First-principles data

bare W(110), surface W atom (bonded to 10 W, and to C of the adsorbate; 0.1 Å below the adsorbate-free surface's top heavy atom; one of 2 alike) beside intact adsorbed RuCpEt(CO)2, coverage 0.88 per nm²; RPBE ΔSCF on r²SCAN+rVV10 geometries (remark: its lab check passed, but had no case like this); EB(W 4f7/2) (EF = 0, calibrated to one experimental line): 30.99 eV; W 4f7/2 relative binding energy (substrate line set to zero): -0.40 eV